Computed values

| Compound | Space group | Theory | Formation energy [eV/atom] |
|---|---|---|---|
| As1 Au1 O6 Sr2 | C2/m | DFT (r2SCAN) | -1.93 |